Computed values

Crystal & Symmetry & Theory & Remark & ΔEf [eV per atom] & experimental value \\
\hline
Al₃As₈Ga₃In₂ & R3m, no. 160 & AM05 & doubtful: it includes the strain energy of another functional's geometry & -0.32 & - \\
BrCl₂Cs₃ & P-3m1, no. 164 & DFT-r2SCAN & - & -2.19 & - \\
Ni₂Sn & P6₃/mmc, no. 194 & DFT-r2SCAN & - & -0.10 & - \\
Cs₂Se & Fdd2, no. 43 & DFT-r2SCAN & - & -1.22 & - \\
C₂TaZr & P4/nmm, no. 129 & r2SCAN+SOC & doubtful: it includes the strain energy of another functional's geometry & -0.90 & - \\
Fe₄Ni₅Pd & Pmmm, no. 47 & SevenNet-l3i5 (machine-learned potential) & - & -0.08 & - \\
M'-type LuO₄Ta & - & DFT-PBEsol & - & -3.32 & - \\
galena (PbS) & - & DFT (LDA) & doubtful: it includes the strain energy of another functional's geometry & -0.59 & formation enthalpy -100.4 kJ/mol (298 K) \\